Simulation summary

amorphous indium gallium zinc oxide (In:Ga:Zn = 1:4:1 in atomic ratio) with interstitial hydrogen, site-averaged value
functional: r²SCAN
remark: a learned potential made the glass; not checked against measurements; some of its traps are shallow in r2SCAN, and may ionise in a larger cell
reaction energy ΔE for converting the hydride to OH beside two trapped electrons in the -1 charge state: -0.28 eV

a-InGaZnO4 (cooled at 270 K/ps) with interstitial H, site-averaged value
functional: DD-PBE0
remark: a learned potential made the glass; not checked against measurements; some of its traps are shallow in r2SCAN, and may ionise in a larger cell
reaction energy ΔE for converting the hydride to OH beside two trapped electrons in the -1 charge state: -0.47 eV

interstitial H in amorphous In2O3, mean over sites
functional: r²SCAN
remark: a learned potential made the glass; not checked against measurements; some of its traps are shallow in r2SCAN, and may ionise in a larger cell
reaction energy ΔE for converting the hydride to OH beside two trapped electrons in the -1 charge state: -0.66 eV

interstitial hydrogen in amorphous indium gallium oxide (In:Ga = 1:2), site-averaged value
functional: HSE
remark: a learned potential made the glass; not checked against measurements; some of its traps are shallow in r2SCAN, and may ionise in a larger cell
reaction energy ΔE for converting the hydride to OH beside two trapped electrons in the -1 charge state: -0.34 eV